Calculated properties

Q: What does PBEsol give for indium arsenide (InAs) (space group F-43m, cubic) (fully relaxed (111)[-1-12] shear deformation) (remark: the same calculation in r2SCAN missed its lab check)?
A: The ideal shear strength (first maximum of the true stress) is 5.87 GPa.

Task: estimate the PBEsol result for trimolybdenum silicide (Mo₃Si) (space group Pm-3n, cubic) (Cr₃Si-type crystal, [110] shear loading on (001), cell otherwise free to relax) (remark: the same calculation in r2SCAN missed its lab check).
Answer: ideal shear strength (first maximum of the true stress) 22.5 GPa